Computed values

* TaZr₂MoP₄ [Pmm2, no. 25]: GGA-PBEsol E_f -1.06 eV atom⁻¹
* Ir₅CuAl₄ [P4/mmm, no. 123]: N12 E_f -0.75 eV atom⁻¹
* SrPtP [P-6m2]: GGA-PBEsol E_f -1.12 eV atom⁻¹
* Y₄Al₂O [I4/mmm, no. 139]: r²SCAN E_f -1.15 eV atom⁻¹
* MgLi₂SiTe₄ [I4̄2m, no. 121]: optB88-vdW E_f -0.66 eV atom⁻¹
* ordered Zr₀.₅Ti₀.₅N [P6̄m2, no. 187]: OFR2 E_f -1.85 eV atom⁻¹
* NbZr₃ [Pmm2, no. 25]: r²SCAN E_f 0.10 eV atom⁻¹
* NbHfCN [R3m, no. 160]: r²SCAN E_f -1.27 eV atom⁻¹
* SrCuSn [P6₃/mmc, no. 194]: optB88-vdW E_f -0.40 eV atom⁻¹
* Zr6AlSn [P4/mmm]: HSE (remark: doubtful: it includes the strain energy of another functional's geometry) E_f -0.34 eV atom⁻¹
* Se₂F [C2/m, no. 12]: LDA E_f -0.66 eV atom⁻¹
* Mg2Sn3PbAs4 [Pm]: optB88-vdW (remark: doubtful: it includes the strain energy of another functional's geometry) E_f -0.21 eV atom⁻¹